Computed values

V7S13 (#146) / r²SCAN / formation enthalpy: -1.1 eV/atom
Hf2Ta2O9 (#28) / r²SCAN / calculated band gap: 2.8 eV
Ti4O7 (C2/m) / r²SCAN / ρ: 4.20 g/cm³ / cohesive energy per atom: 6.77 eV/atom / electronic density of states at the Fermi level N(EF): 0.22 per eV per atom; vs experimental value: Ti4O7 (triclinic, P-1): density 4.32 g/cm³ (X-ray density), cohesive energy 6.5843 eV per atom (0 K)
NaSrGe2O6 (#225), (311) slab / r2SCAN+rVV10 / surface energy γ: 1.0 J m-2